Q: What does r²SCAN+rVV10 give for a surface Ga atom (bonded to 4 O; 0.7 Å below the adsorbate-free surface's top heavy atom) beside reacted H2 (split into H (on Ga) and H (on O)) on bare β-Ga2O3(010) (coverage 0.73 per nm²) (remark: the surface is metastable, as it has a lower form; other products may be lower)?
A: The Ga-O bond length (min) is 1.79 Å and the maximum Ga–O bond length is 2.12 Å.